Calculations on NaAgCdGeSe$_4$ (I-4) with hybrid DFT (HSE06) (remark: doubtful: it includes the strain energy of another functional's geometry) yield an enthalpy of mixing ΔH$_{mix}$ from the I-4 end members Na$_2$CdGeSe$_4$ and Ag$_2$CdGeSe$_4$ of -10.56 meV per atom.